First-principles data

Task: estimate the r²SCAN+SOC result for ZrTi2C3 (space group P-3m1).
Answer: mean density of states in a window of roughly ±0.4 eV centred on E_F 0.138 states/eV per atom

Q: What does GGA-PBEsol give for Sb at the Sn position (SbSn) in Si4Ge3Sn (space group P3m1) (sublattice concentration 1/4)?
A: The mean density of states in a window of roughly ±0.4 eV centred on E_F is 0.131 states/eV per atom.

Q: What does WC give for rock-salt niobium carbide (remark: doubtful)?
A: The mean density of states in a window of roughly ±0.4 eV centred on E_F is 0.368 states/eV per atom.

Q: What does PBE+D3 give for neutral Cu at an interstitial site (Cu_i) in zinc-blende gallium bismuthide (space group F-43m) (supercell of 32 atoms)?
A: The mean density of states in a window of roughly ±0.4 eV centred on E_F is 0.154 states/eV per atom.

Task: estimate the GGA-PBE result for Sb at the Mo position (SbMo) (site 2 of 2) in molybdenum mononitride (space group P6_3/mmc) (x_Sb = 25%).
Answer: mean density of states in a window of roughly ±0.4 eV centred on E_F 0.288 states/eV per atom

Q: What does GGA-PBE give for Li2CdSn (space group Fm-3m) (remark: doubtful)?
A: The mean density of states in a window of roughly ±0.4 eV centred on E_F is 0.261 states/eV per atom.

Q: What does GGA-PBEsol give for Pb at the Sn position (PbSn) (next to 6 Au) in Au5InSn6 (space group C2/m) (x_Pb = 8.33%)?
A: The mean density of states in a window of roughly ±0.4 eV centred on E_F is 0.397 states/eV per atom.

Task: estimate the GGA-PBE result for 1T-NiTe2 (space group P-3m1).
Answer: mean density of states in a window of roughly ±0.4 eV centred on E_F 0.543 states/eV per atom

Q: What does GGA-PBEsol give for indium bismuthide (space group F-43m)?
A: The mean density of states in a window of roughly ±0.4 eV centred on E_F is 0.120 states/eV per atom.

Q: What does GGA-PBE give for palladium diselenide (space group Pa-3)?
A: The mean density of states in a window of roughly ±0.4 eV centred on E_F is 0.573 states/eV per atom.

Task: estimate the r²SCAN result for Cl at the S position (ClS) (site 4 of 4) in Mo3ReS8 (space group Pmm2) (x_Cl = 12.5%) (remark: doubtful: the average over energy may be far from the value at the Fermi level itself, and can even change the other way).
Answer: mean density of states in a window of roughly ±0.4 eV centred on E_F 0.421 states/eV per atom

Task: estimate the r²SCAN result for neutral antisite Nb on the W sublattice (NbW) in NbWSi4 (space group Cmmm) (supercell of 36 atoms).
Answer: mean density of states in a window of roughly ±0.4 eV centred on E_F 0.248 states/eV per atom

Q: What does GGA-PBE give for PtSn4 (space group C2/c)?
A: The mean density of states in a window of roughly ±0.4 eV centred on E_F is 0.357 states/eV per atom.

Q: What does r²SCAN give for Zr at the Sc position (ZrSc) in scandium monotelluride (space group P6_3/mmc) (x_Zr = 25%)?
A: The mean density of states in a window of roughly ±0.4 eV centred on E_F is 0.691 states/eV per atom.

Q: What does GGA-PBEsol give for β-tungsten diphosphide?
A: The mean density of states in a window of roughly ±0.4 eV centred on E_F is 0.180 states/eV per atom.

Q: What does GGA-PBE give for Zr at the Hf position (ZrHf) in HfTiH4 (space group R-3m) (x_Zr = 25%)?
A: The mean density of states in a window of roughly ±0.4 eV centred on E_F is 0.396 states/eV per atom.

Q: What does r²SCAN give for Sn substituting for Si in C54 TiSi2 (space group Fddd) (under -3% of biaxial strain in the (010) plane, 25% Sn)?
A: The mean density of states in a window of roughly ±0.4 eV centred on E_F is 0.348 states/eV per atom.

Task: estimate the LDA result for a neutral La vacancy in L12 La3In (space group Pm-3m) (32-atom cell).
Answer: mean density of states in a window of roughly ±0.4 eV centred on E_F 1.230 states/eV per atom

Task: estimate the GGA-PBEsol result for O substituting for N (site 6 of 6) in Hf2ZrTa3N6 (space group P3m1) (1 in 24).
Answer: mean density of states in a window of roughly ±0.4 eV centred on E_F 0.302 states/eV per atom

Task: estimate the LDA result for a neutral Hf vacancy in TiHfCN (space group R3m) (28-atom cell).
Answer: mean density of states in a window of roughly ±0.4 eV centred on E_F 0.206 states/eV per atom

Q: What does GGA-PBEsol give for the neutral Cu vacancy (VCu) in IrCoCuAl3 (space group P4mm) (supercell of 24 atoms)?
A: The mean density of states in a window of roughly ±0.4 eV centred on E_F is 0.325 states/eV per atom, the DOS spin polarization near E_F is 2.87 % and the max. atomic spin moment m_s is 0.405 Bohr magnetons.

Task: estimate the GGA-PBEsol result for neutral antisite Ti on the W sublattice (TiW) in WTiC2 (space group P-6m2) (supercell of 32 atoms).
Answer: mean density of states in a window of roughly ±0.4 eV centred on E_F 0.361 states/eV per atom

Q: What does LDA give for PtNiSi2 (space group P4mm)?
A: The mean density of states in a window of roughly ±0.4 eV centred on E_F is 0.281 states/eV per atom.

Q: What does rSCAN give for Ta at the Ti position (TaTi) in Ba2NbTiO6 (space group P4/mmm) (sublattice concentration 1/4)?
A: The mean density of states in a window of roughly ±0.4 eV centred on E_F is 0.225 states/eV per atom.

Task: estimate the LDA result for a neutral Al-on-Ga antisite (4-fold site) in Ga2AlN2As (space group P3m1) (24-atom cell).
Answer: mean density of states in a window of roughly ±0.4 eV centred on E_F 0.172 states/eV per atom

Q: What does GGA-PBE give for Br substituting for Se (next to 2 As and 4 Sb) in AsSbSeTe2 (space group C2) (1 in 6)?
A: The mean density of states in a window of roughly ±0.4 eV centred on E_F is 0.483 states/eV per atom.

Task: estimate the LDA result for Bi at the Si position (BiSi) (next to 4 C) in GeSi2C2Sn (space group P3m1) (sublattice concentration 1/8).
Answer: mean density of states in a window of roughly ±0.4 eV centred on E_F 0.138 states/eV per atom

Q: What does GGA-PBE give for ZrTiGe2Si2 (space group P2)?
A: The mean density of states in a window of roughly ±0.4 eV centred on E_F is 0.375 states/eV per atom.

Q: What does vdW-DF-cx give for Hf3TaS3Se5 (space group Pm) (remark: doubtful)?
A: The mean density of states in a window of roughly ±0.4 eV centred on E_F is 0.255 states/eV per atom.

Q: What does r²SCAN give for A15 Mo3Ga?
A: The mean density of states in a window of roughly ±0.4 eV centred on E_F is 0.423 states/eV per atom.

Task: estimate the GGA-PBEsol result for a neutral Hf interstitial in FeB-type HfSi (space group Pnma) (32-atom cell).
Answer: mean density of states in a window of roughly ±0.4 eV centred on E_F 0.391 states/eV per atom

Task: estimate the GGA-PBEsol result for Lu at the Na position (LuNa) (next to 4 Hg and 4 Na) in Na3Hg (space group I4/mmm) (sublattice concentration 1/24).
Answer: mean density of states in a window of roughly ±0.4 eV centred on E_F 0.466 states/eV per atom